{"compound": "GeSbTe4Y", "space_group": "P21/m", "method": "Boltzmann equation in r2SCAN+rVV10", "share of the lattice thermal conductivity that is tunnelling between modes at 300 K by the Boltzmann equation in r2SCAN [%]": 5.00, "ratio of the best direction's lattice thermal conductivity to the worst's at 300 K by the Boltzmann equation in r2SCAN": 3.77, "lattice thermal conductivity in its worst direction at 300 K by the Boltzmann equation in r2SCAN [W/(m K)]": 0.80, "mean width of the phonons, as a share of their frequency, at 300 K by the Boltzmann equation in r2SCAN [%]": 1.40, "mean lattice thermal conductivity at 300 K by the Boltzmann equation in r2SCAN [W/(m K)]": 2.17}
{"compound": "MgTe5Zn4", "space_group": "P3m1", "system": "(11-21) surface", "method": "r2SCAN+rVV10", "surface energy [J/m2]": 0.5}
{"compound": "ε-NbN", "space_group": "P63/mmc", "system": "(10-11) surface", "method": "r2SCAN meta-GGA", "surface energy [J/m2]": 1.9}
{"compound": "MgNiO6Pr2", "space_group": "P21/c", "system": "element: Ni", "method": "r2SCAN, harmonic", "root-mean-square displacement of Ni along one axis at 298 K by r2SCAN [Å]": 0.05}
{"compound": "chalcopyrite BeP2Sn", "method": "r2SCAN meta-GGA", "net moment [μB/atom]": 0.0}
{"compound": "IrAsTe", "space_group": "P213", "method": "r2SCAN+rVV10", "net moment [μB/atom]": 0.0}
{"compound": "Cu6O14Sr5", "space_group": "P-1", "method": "r2SCAN+U", "energy of formation [eV/atom]": -1.7}
{"compound": "As3Cl4Ga3Ge2H4", "space_group": "P3m1", "method": "HSE06 hybrid DFT", "computed band gap [eV]": 1.6}
{"compound": "rock-salt FLi", "method": "r2SCAN meta-GGA", "bulk modulus [GPa]": 78, "measured": "bulk modulus = 67.1 GPa"}
{"compound": "Ag2In2SeTe3", "space_group": "C2", "method": "r2SCAN meta-GGA", "volume [Å³/atom]": 33}
{"compound": "ErPt9Ti2", "space_group": "P4/mmm", "method": "r2SCAN with the coupling to phonons", "Sommerfeld coefficient γ in r2SCAN [mJ/(mol K²)]": 9.61}
{"compound": "Cd3HgSe4", "space_group": "P-43m", "system": "temperature: 300, mass of: Hg, mass: 65.4", "method": "Boltzmann equation in r2SCAN+rVV10, with Hg's mass set to 65.4", "share of the lattice thermal conductivity that is tunnelling between modes at 300 K by the Boltzmann equation in r2SCAN, with one element's mass changed [%]": 8.16, "share of the heat-carrying phonons' scattering that is by four-phonon collisions at 300 K by the Boltzmann equation in r2SCAN, with one element's mass changed [%]": 45.4, "free path beyond which half of the heat is carried at 300 K by the Boltzmann equation in r2SCAN, with one element's mass changed [nm]": 20.5, "lattice thermal conductivity along a at 300 K by the Boltzmann equation in r2SCAN, with one element's mass changed [W/(m K)]": 1.91, "lattice thermal conductivity along b at 300 K by the Boltzmann equation in r2SCAN, with one element's mass changed [W/(m K)]": 1.91, "lattice thermal conductivity along c at 300 K by the Boltzmann equation in r2SCAN, with one element's mass changed [W/(m K)]": 1.91}
{"compound": "Cl6F2GeNb", "space_group": "C2/m", "method": "HSE06 hybrid DFT", "computed least direct gap [eV]": 3.17}
{"compound": "In4LiSe5", "space_group": "R-3m", "method": "r2SCAN meta-GGA", "shear modulus [GPa]": 22, "Young's modulus [GPa]": 56}
{"compound": "TiWC2", "space_group": "P63/mmc", "method": "r2SCAN, intrinsic part, bands filled at 300 K", "spin Hall conductivity in r2SCAN [ħ/e S/cm]": -15}
{"compound": "Cs5Se6V2", "space_group": "C2/m", "method": "DFT (PBEsol)", "remark": "the magnetic order is undecided", "largest atomic moment [μB]": 0.43, "magnetisation [T]": 0.02, "lead of parallel spins over the best other order [meV per magnetic atom]": 0.0}
{"compound": "YCoNiSi2", "space_group": "I-4m2", "system": "(103) surface", "method": "DFT (PBEsol)", "surface energy [J/m2]": 1.8}
{"compound": "IrSi3Tc", "space_group": "P-4c2", "method": "r2SCAN meta-GGA", "bulk modulus [GPa]": 223}
{"compound": "CoTiN2", "space_group": "C2/m", "method": "r2SCAN meta-GGA", "computed band gap [eV]": 0.0}
{"compound": "Ag4AlBa", "space_group": "P-6m2", "system": "(10-10) surface", "method": "r2SCAN meta-GGA", "surface energy [J/m2]": 0.7}
{"compound": "FeMnSi4", "space_group": "P4/mmm", "method": "r2SCAN meta-GGA", "remark": "the magnetic order is undecided", "net moment [μB/atom]": 0.1}
{"compound": "Ca3Y9Al18CrSiO48", "space_group": "P1", "method": "r2SCAN+U", "computed least direct gap [eV]": 0.83, "computed band gap with spin-orbit coupling [eV]": 0.83}
{"compound": "Cu2O4S", "space_group": "Fddd", "system": "temperature: 600, bands: hse06, carriers: holes, doping: 19", "method": "strained cells' stresses (r2SCAN+U)", "longitudinal modulus, as AMSET was given it [GPa]": 92}
{"compound": "Be4C4SiZn", "space_group": "P-4m2", "method": "r2SCAN meta-GGA", "density [g/cm³]": 3.37, "energy above competing phases [meV/atom]": 462, "cohesive energy [eV/atom]": 4.94, "states at Fermi level [per eV per atom]": 0.36}